At the PBEsol level, orthorhombic silver copper sulfide (AgCuS) (#63) (biaxially strained by +0.75% in the (100) plane) (remark: doubtful) shows a strain along the (100) plane normal of -0.769 %.
At the PBEsol level, CoTiNi2Ge4 (Pm) (+2% biaxial strain in the (100) plane) shows a strain along the (100) plane normal of -2.762 %.
At the PBE level, alpha-BiB<sub>3</sub>O<sub>6</sub> (biaxially strained by +1.5% in the (100) plane) shows a strain along the (100) plane normal of -0.876 %.
At the PBE level, RbGa3 (I-4m2) (-1.2% biaxial strain in the (100) plane) shows a strain along the (100) plane normal of 0.992 %.